Calculated properties

Formula	Symmetry	Method	Phonon-limited resistivity at 300 K [μΩ cm]
Hf$_{2}$Rh$_{6}$C	Fm$\bar{3}$m	r2SCAN meta-GGA	21
Zr$_{2}$InAl	P4/mmm	DFT (PBEsol)	22
VCuAl$_{2}$	P4/mmm	DFT (PBEsol)	9
Zr6AuGa	Pm-3	r2SCAN meta-GGA	55